{"compound": "a-InGaZnO4 at a low density of 4.75 g/cm³", "system": "Ga atom (bonded to 4 O; 3.70 Å from the defect) at interstitial H (charge -1; as H on metal; nearest metals Ga at 1.7 Å, Zn at 1.8 Å, Ga at 3.1 Å, In at 3.4 Å and In at 3.5 Å)", "method": "LAK on r2SCAN geometries", "remark": "such values missed their lab check; a learned potential made the glass; usually not the lowest form at this charge", "nuclear quadrupole coupling constant C_Q of ⁷¹Ga [MHz]": -16.3}
{"compound": "amorphous oxide of Ga and Zn in the atomic ratio 1:1", "system": "Ga atom (bonded to 5 O; 2.39 Å from the defect) at interstitial H (charge -1; as a hydroxyl; nearest metals Ga at 2.4 Å, Zn at 2.4 Å, Ga at 2.7 Å, Ga at 2.8 Å and Ga at 2.8 Å)", "method": "LAK on r2SCAN geometries", "remark": "such values missed their lab check; a learned potential made the glass; metals trap two of the electrons, and in HSE06 such forms are almost never as stable as charge +1; includes a lasting rearrangement of the glass", "nuclear quadrupole coupling constant C_Q of ⁷¹Ga [MHz]": 20.9}
{"compound": "amorphous oxide of Ga and Zn in the atomic ratio 2:1", "system": "Ga atom (bonded to 4 O; 3.41 Å from the defect) at an O vacancy (charge 0; the missing O was bonded to 1 Ga and 2 Zn; nearest metals Zn at 1.3 Å, Ga at 1.8 Å, Zn at 2.8 Å, Ga at 3.0 Å and Zn at 3.1 Å)", "method": "HSE06 on r2SCAN geometries", "remark": "such values missed their lab check; a learned potential made the glass; includes a lasting rearrangement of the glass", "nuclear quadrupole coupling constant C_Q of ⁷¹Ga [MHz]": -14.8}
{"compound": "amorphous In-Ga-Zn oxide (In:Ga:Zn = 1:3:6)", "system": "Ga atom (bonded to 4 O at 1.79 to 1.87 Å), defect-free, quenched sample 3", "method": "HSE06 on r2SCAN geometries", "remark": "such values missed their lab check; a learned potential made the glass", "nuclear quadrupole coupling constant C_Q of ⁷¹Ga [MHz]": -16.2}
{"compound": "amorphous In-Ga oxide (In:Ga = 1:1)", "system": "Ga atom (bonded to 4 O at 1.83 to 1.85 Å), defect-free, quenched sample 4", "method": "HSE06 on r2SCAN geometries", "remark": "such values missed their lab check; a learned potential made the glass", "nuclear quadrupole coupling constant C_Q of ⁷¹Ga [MHz]": 13.1}
{"compound": "amorphous phase of In-Ga-Zn-O with 1:3:2 cation stoichiometry", "system": "Ga atom (bonded to 4 O; 3.35 Å from the defect) at an O vacancy (charge +2; the missing O was bonded to 1 Ga and 2 Zn; nearest metals Zn at 2.4 Å, Zn at 2.6 Å, Ga at 2.8 Å, Ga at 3.4 Å and Ga at 3.4 Å)", "method": "LAK on r2SCAN geometries", "remark": "such values missed their lab check; a learned potential made the glass", "nuclear quadrupole coupling constant C_Q of ⁷¹Ga [MHz]": 9.7}
{"compound": "Ga2O3 (amorphous)", "system": "Ga atom (bonded to 4 O; 2.41 Å from the defect) at interstitial H (charge -1; as a hydroxyl; nearest metals Ga at 2.4 Å, Ga at 2.6 Å, Ga at 2.7 Å, Ga at 2.8 Å and Ga at 2.9 Å)", "method": "LAK on r2SCAN geometries", "remark": "such values missed their lab check; a learned potential made the glass; metals trap two of the electrons, and in HSE06 such forms are almost never as stable as charge +1; includes a lasting rearrangement of the glass", "nuclear quadrupole coupling constant C_Q of ⁷¹Ga [MHz]": 19.8}
{"compound": "amorphous phase of In-Ga-Zn-O with 3:2:1 cation stoichiometry", "system": "Ga atom (bonded to 4 O at 1.84 to 1.90 Å) (the higher in coupling of 2 such), defect-free, quenched sample 2", "method": "r²SCAN", "remark": "such values missed their lab check; a learned potential made the glass", "nuclear quadrupole coupling constant C_Q of ⁷¹Ga [MHz]": 23.6, "asymmetry parameter η of the electric field gradient tensor": 0.60}
{"compound": "amorphous In-Ga-Zn oxide (In:Ga:Zn = 1:2:1)", "system": "Ga atom (bonded to 5 O; 3.82 Å from the defect) at interstitial H (charge +1; as a hydroxyl; nearest metals Ga at 2.4 Å, Ga at 2.4 Å, Ga at 2.7 Å, Ga at 2.8 Å and Ga at 3.2 Å)", "method": "HSE06 on r2SCAN geometries", "remark": "such values missed their lab check; a learned potential made the glass; includes a lasting rearrangement of the glass", "nuclear quadrupole coupling constant C_Q of ⁷¹Ga [MHz]": 17.1}
{"compound": "amorphous oxide of In and Ga in the atomic ratio 3:1", "system": "Ga atom (bonded to 5 O; 3.46 Å from the defect) at interstitial H (charge -1; as H on metal; nearest metals In at 1.8 Å, In at 2.0 Å, Ga at 3.3 Å, Ga at 3.4 Å and Ga at 3.5 Å)", "method": "LAK on r2SCAN geometries", "remark": "such values missed their lab check; a learned potential made the glass; usually not the lowest form at this charge; includes a lasting rearrangement of the glass; the sign means little, as η is near 1", "nuclear quadrupole coupling constant C_Q of ⁷¹Ga [MHz]": -18.0}
{"compound": "amorphous phase of In-Ga-Zn-O with 2:3:1 cation stoichiometry", "system": "Ga atom (bonded to 4 O; 3.99 Å from the defect) at an O vacancy holding one H (charge +1; as H on metal; the missing O was bonded to 2 In, 1 Ga and 1 Zn; nearest metals Ga at 1.8 Å, In at 2.1 Å, Zn at 2.5 Å, In at 2.5 Å and In at 3.6 Å)", "method": "HSE06 on r2SCAN geometries", "remark": "such values missed their lab check; a learned potential made the glass", "nuclear quadrupole coupling constant C_Q of ⁷¹Ga [MHz]": -20.8}
{"compound": "amorphous phase of In-Ga-Zn-O with 1:4:1 cation stoichiometry", "system": "Ga atom (neighbours O at 1.85, 1.85, 1.89 and 1.89 Å; nearest metal Ga at 2.98 Å; 2.15 Å from the defect) at an O vacancy (charge +2; the missing O was bonded to 1 In and 2 Ga; nearest metals Ga at 1.7 Å, Ga at 2.1 Å, In at 2.8 Å, Zn at 3.0 Å and Ga at 3.4 Å)", "method": "LAK on r2SCAN geometries", "remark": "such values missed their lab check; a learned potential made the glass; the sign means little, as η is near 1", "nuclear quadrupole coupling constant C_Q of ⁷¹Ga [MHz]": 22.3, "asymmetry parameter η of the electric field gradient tensor": 0.93}
{"compound": "amorphous phase of In-Ga-Zn-O with 2:1:1 cation stoichiometry", "system": "Ga atom (bonded to 4 O at 1.83 to 1.87 Å), defect-free, quenched sample 1", "method": "LAK on r2SCAN geometries", "remark": "such values missed their lab check; a learned potential made the glass", "nuclear quadrupole coupling constant C_Q of ⁷¹Ga [MHz]": 14.6}
{"compound": "amorphous In-Ga-Zn oxide (In:Ga:Zn = 3:1:2)", "system": "Ga atom (bonded to 5 O at 1.81 to 2.11 Å), defect-free, quenched sample 2", "method": "HSE06 on r2SCAN geometries", "remark": "such values missed their lab check; a learned potential made the glass", "nuclear quadrupole coupling constant C_Q of ⁷¹Ga [MHz]": -25.1}
{"compound": "amorphous Ga-Zn oxide (Ga:Zn = 5:1)", "system": "Ga atom (with a share of the trapped electrons; neighbours O at 1.90, 1.95 and 2.02 Å; nearest metal Ga at 2.48 Å; 2.84 Å from the defect) at interstitial H (charge -1; as a hydroxyl; nearest metals Ga at 2.5 Å, Ga at 2.6 Å, Ga at 2.6 Å, Ga at 2.7 Å and Ga at 2.8 Å)", "method": "r²SCAN", "remark": "such values missed their lab check; a learned potential made the glass; metals trap two of the electrons, and in HSE06 such forms are almost never as stable as charge +1", "nuclear quadrupole coupling constant C_Q of ⁷¹Ga [MHz]": -35.5, "asymmetry parameter η of the electric field gradient tensor": 0.56}
{"compound": "amorphous oxide of In and Ga in the atomic ratio 2:1", "system": "Ga atom (bonded to 4 O; 3.80 Å from the defect) at an O vacancy holding two H (charge 0; as two H on metals; the missing O was bonded to 3 In and 1 Ga; nearest metals Ga at 1.9 Å, In at 2.2 Å, In at 2.3 Å, In at 2.5 Å and In at 3.4 Å)", "method": "HSE06 on r2SCAN geometries", "remark": "such values missed their lab check; a learned potential made the glass", "nuclear quadrupole coupling constant C_Q of ⁷¹Ga [MHz]": 20.4}
{"compound": "amorphous phase of In-Ga-Zn-O with 2:1:2 cation stoichiometry", "system": "Ga atom (bonded to 4 O; to 5 O without the defect; 2.93 Å from the defect) at interstitial H (charge +1; as a hydroxyl; nearest metals In at 2.5 Å, Ga at 2.7 Å, In at 2.7 Å, In at 2.9 Å and Ga at 2.9 Å)", "method": "HSE06 on r2SCAN geometries", "remark": "such values missed their lab check; a learned potential made the glass", "nuclear quadrupole coupling constant C_Q of ⁷¹Ga [MHz]": -24.0}
{"compound": "amorphous oxide of In and Ga in the atomic ratio 1:2", "system": "Ga atom (bonded to 5 O; to 4 O without the defect; 3.83 Å from the defect) at interstitial H (charge -1; as a hydroxyl; nearest metals Ga at 2.5 Å, In at 2.6 Å, Ga at 2.7 Å, In at 2.7 Å and In at 3.5 Å)", "method": "LAK on r2SCAN geometries", "remark": "such values missed their lab check; a learned potential made the glass; metals trap two of the electrons, and in HSE06 such forms are almost never as stable as charge +1; includes a lasting rearrangement of the glass", "nuclear quadrupole coupling constant C_Q of ⁷¹Ga [MHz]": 11.5}
{"compound": "amorphous phase of In-Ga-Zn-O with 4:1:1 cation stoichiometry", "system": "Ga atom (bonded to 5 O at 1.83 to 2.08 Å), defect-free, quenched sample 3", "method": "HSE06 on r2SCAN geometries", "remark": "such values missed their lab check; a learned potential made the glass", "nuclear quadrupole coupling constant C_Q of ⁷¹Ga [MHz]": 13.5}
{"compound": "amorphous phase of In-Ga-Zn-O with 2:2:1 cation stoichiometry", "system": "Ga atom (bonded to 5 O; 3.65 Å from the defect) at interstitial H (charge +1; as a hydroxyl; nearest metals Zn at 2.3 Å, Zn at 2.5 Å, In at 2.7 Å, Ga at 2.9 Å and Ga at 3.0 Å)", "method": "HSE06 on r2SCAN geometries", "remark": "such values missed their lab check; a learned potential made the glass; includes a lasting rearrangement of the glass", "nuclear quadrupole coupling constant C_Q of ⁷¹Ga [MHz]": -11.0}
{"compound": "amorphous phase of In-Ga-Zn-O with 1:1:4 cation stoichiometry", "system": "Ga atom (bonded to 4 O; 3.91 Å from the defect) at interstitial H (charge -1; as a hydroxyl; nearest metals Zn at 2.4 Å, Zn at 2.6 Å, Zn at 2.6 Å, Ga at 2.7 Å and In at 2.7 Å)", "method": "LAK on r2SCAN geometries", "remark": "such values missed their lab check; a learned potential made the glass; the structure isn't a minimum in HSE06; it may ionize in a larger cell; metals trap two of the electrons, and in HSE06 such forms are almost never as stable as charge +1; the sign means little, as η is near 1", "nuclear quadrupole coupling constant C_Q of ⁷¹Ga [MHz]": 10.1}
{"compound": "amorphous In-Ga oxide (In:Ga = 1:5)", "system": "Ga atom (bonded to 4 O; 3.77 Å from the defect) at interstitial H (charge -1; as a hydroxyl; nearest metals Ga at 2.4 Å, Ga at 2.7 Å, In at 2.7 Å, Ga at 2.9 Å and Ga at 3.6 Å)", "method": "LAK on r2SCAN geometries", "remark": "such values missed their lab check; a learned potential made the glass; metals trap two of the electrons, and in HSE06 such forms are almost never as stable as charge +1; includes a lasting rearrangement of the glass", "nuclear quadrupole coupling constant C_Q of ⁷¹Ga [MHz]": 25.8}